DFT results

Ti<sub>2</sub>Ni<sub>2</sub>In (space group P4/mbm); DFT-r2SCAN; mean atomic volume 14.7 Å^3/atom
dinickel germanide (Ni<sub>2</sub>Ge) (space group Pnma), (013) face, spin-unpolarized; DFT-r2SCAN; work function φ 4.94 eV
BaZn2F6 (space group C2/m); DFT-r2SCAN; computed smallest direct gap 5.40 eV
niobium-doped WS<sub>2</sub> containing 10 mol% MoS<sub>2</sub>, with a dopant concentration of 10^20.5 cm⁻³, after growth in 10^−2 bar of hydrogen at 800 °C and anion share 0.85 followed by annealing at 500 °C; our DFT code (r²SCAN) (remark: hydrogen from H2 or its compound with the anion, whichever gives it the lower chemical potential; an upper limit); log10(compensating charge concentration [cm^-3]) 12
W<sub>2</sub>B<sub>4</sub>H (space group P3m1), spin-unpolarized; DFT-r2SCAN; mean atomic volume 8.5 Å^3/atom
mercuric fluoride (HgF<sub>2</sub>) (space group P-3m1); r²SCAN+rVV10; net magnetic moment μ 0.00 μB per atom
YCuS<sub>2</sub> (space group Pnma), (101) face; r²SCAN+rVV10; E<sub>vac</sub> − E<sub>VBM</sub> 5.05 eV
Si knocked out of SiC at −1% strain; VASP (LDA); threshold displacement energy 25.6 eV; electron threshold energy for knock-on displacement 261 keV; Frenkel pair formation energy 14.1 eV; energy barrier to the displaced atom's return 1.23 eV
CF<sub>2</sub>Br(CN); VASP (PBE-MBD); lattice energy (U) 35.6 kJ mol⁻¹; density 2.23 g/cm^3
UBi (space group Pm-3m); r²SCAN+rVV10; maximum atomic magnetic moment μ<sub>max</sub> 2.79 Bohr magnetons; saturation magnetic polarisation J<sub>s</sub> 0.64 T; Fermi-level spin polarization magnitude 52 %; E(lowest non-FM order) − E(FM) 107 meV per magnetic atom; vs experiment: UBi (Fm-3m): ordered moment 3 μB (for U, neutron diffraction)
Mg<sub>5</sub>SiAs<sub>2</sub> (space group R-3m), ion: Mg, by: vacancy; the learned potential PET-MAD (on structures that it relaxed and DFT didn't); diffusion barrier of magnesium vacancies along the easiest route, computed with a machine-learning force field (MLFF) 0.16 eV; Mg vacancy migration barrier for 3D diffusion (machine-learning potential) 1.07 eV
antimony in copper at +0.9 GPa and 350 °C; VASP (PBE) (remark: positive pressure is hydrostatic tension); impurity–vacancy binding energy 0.499 eV; activation barrier for impurity exchange with a neighbouring vacancy 0.440 eV; Q (impurity diffusion) 1.35 eV; log10 solute diff. coeff. (cm2/s) -12.95